DFT results

We ran HSE06 hybrid DFT on a manganese–indium defect pair (Mn_Ga–In_Ga) in wurtzite gallium mononitride (P6₃mc) (charge -1, spin 5/2, about Cs symmetry, nucleus: Mn with 4 N at 2.06 to 2.07 Å, part of the defect and with the most spin) (remark: not checked against measurements) and found that its manganese-55 quadrupolar coupling constant is -7.72 MHz and its quadrupolar asymmetry parameter ηQ is 0.42.